PBEsol gives tetragonal Sc2CuZnSi4 [P-4m2] a volumetric mass density of 4.534 g/cm^3, an average nearest-neighbour interatomic distance of 2.577 Å, a lattice parameter a of 3.727 Å, a lattice constant c of 8.730 Å and a Sc-site bond length averaged over the 12 nearest neighbours of 2.818 Å.